According to r²SCAN, Gd$_2$YH$_3$O$_3$ (Imm2) has a formation energy of -2.44 eV/atom.

At the r²SCAN level, LiMn$_3$Ge$_2$Te$_6$ (C2/m) shows a formation energy of -0.41 eV/atom.

According to r²SCAN, CaPbS$_2$ (I4$_1$/amd) has a formation energy of -1.55 eV/atom.

At the r²SCAN+rVV10 level, Li$_3$B$_2$ (R$\bar{3}$m) shows a formation energy of -0.13 eV/atom.

According to r²SCAN, tin dioxide (Pbcn) has a formation energy of -1.86 eV/atom. Measurements on SnO2 (rutile, P42/mnm) find a formation enthalpy of -138.8 kcal/mol.

According to r²SCAN+rVV10, Al$_6$C$_3$N$_2$ (R$\bar{3}$m) has a formation energy of -0.66 eV/atom.

According to r²SCAN+rVV10, NiW$_2$S$_6$ (P$\bar{3}$m1) has a formation energy of -0.71 eV/atom.

At the r²SCAN+rVV10 level, Rb$_{11}$Ag$_3$O$_5$ (R$\bar{3}$m) shows a formation energy of -0.85 eV/atom.

According to r²SCAN, CsTl$_3$Sn$_4$S$_6$ (P2$_1$) has a formation energy of -0.60 eV/atom.

At the r²SCAN level, NiO2 (P2/m) shows a formation energy of -0.84 eV/atom.

At the r²SCAN+rVV10 level, CdSnBi$_2$ (P$\bar{4}$m2) shows a formation energy of 0.08 eV/atom.

At the r²SCAN level, Al$_7$O$_3$(PO$_4$)$_5$ (P1) shows a formation energy of -2.88 eV/atom.

According to r²SCAN+rVV10, KSmO$_2$ (P6$_3$/mmc) has a formation energy of -2.96 eV/atom.

According to r²SCAN+rVV10, Cs$_2$In$_2$O$_3$ (R32) has a formation energy of -1.57 eV/atom.

According to r²SCAN+rVV10, LiAsSeS (Cc) has a formation energy of -0.66 eV/atom.

At the r²SCAN+rVV10 level, Ge$_7$Te$_8$ (Fm$\bar{3}$m) shows a formation energy of -0.01 eV/atom.

At the r²SCAN level, PrHf$_2$F$_{11}$ (Ibam) shows a formation energy of -4.21 eV/atom.

At the r²SCAN level, TiTcRuZn (F$\bar{4}$3m) shows a formation energy of -0.20 eV/atom.

At the HSE06+D3 level, chalcopyrite copper gallium telluride shows a formation energy of -0.34 eV/atom. Measurements on CuGaTe2 (I-42d) find a formation enthalpy of -168.2 kJ/mol, or -0.4358 eV/atom.

According to r²SCAN, Cu$_2$SeS (P4/nmm) has a formation energy of -0.13 eV/atom.

According to r²SCAN, TiTaO$_3$N (P2$_1$2$_1$2$_1$) has a formation energy of -2.65 eV/atom.

According to r²SCAN, Er$_2$PdH$_6$ (I4/mmm) has a formation energy of -0.56 eV/atom.

At the r²SCAN level, tetragonal barium molybdate shows a formation energy of -2.76 eV/atom. In experiments on it, the formation enthalpy is -373.8 kcal/mol, or -2.702 eV/atom (298 K).

At the HSE06+D3 level, Te2O5 (P21) shows a formation energy of -0.93 eV/atom.

At the r²SCAN+rVV10 level, K$_2$NaAgAl$_4$S$_8$ (P2$_1$/c) shows a formation energy of -1.32 eV/atom.

At the r²SCAN level, CaCuGe3 (P2/m) shows a formation energy of -0.31 eV/atom.

According to r²SCAN+rVV10, Ba$_3$Th$_3$Cu$_6$Sb$_8$ (R3) has a formation energy of -0.76 eV/atom.

At the r²SCAN level, rubidium tantalate (Pm$\bar{3}$m) shows a formation energy of -2.84 eV/atom.

At the r²SCAN level, AuIrS$_2$ (R$\bar{3}$m) shows a formation energy of -0.44 eV/atom.

According to r²SCAN+rVV10, BaLaThCu3Sb4 (I212121) has a formation energy of -0.82 eV/atom.

According to r²SCAN, BaGeSi (P21/m) has a formation energy of -0.54 eV/atom.

According to r²SCAN+rVV10, SnGeTeSe (P2$_1$/m) has a formation energy of -0.24 eV/atom.